Simulation summary

Calculations on AlH2(acac) adsorbed on Al/Cu-terminated θ-CuAl2(101) (acac: acetylacetonate) with r2SCAN+rVV10//rev-vdW-DF2 (remark: the same calculation in rev-vdW-DF2 missed its lab check on binding energies) yield a G$_{ads}$ (harmonic), 10 Pa, 200 °C of -0.34 eV, a G$_{ads}$ (harmonic), 10 Pa, 300 °C of -0.02 eV and a G$_{ads}$ (harmonic), 10 Pa, 400 °C of 0.29 eV. With rev-vdW-DF2, we obtain for cyclo[CH$_{2}$CH$_{2}$CH$_{2}$CH$_{2}$CH$_{2}$CH$_{2}$CHCH] on the Al/Cu-terminated η2-CuAl(001) surface (b < c < a setting) (remark: this method missed its lab check on binding energies) a G$_{ads}$ (harmonic), 10 Pa, 200 °C of -0.02 eV, a G$_{ads}$ (harmonic), 10 Pa, 300 °C of 0.27 eV and a G$_{ads}$ (harmonic), 10 Pa, 400 °C of 0.55 eV.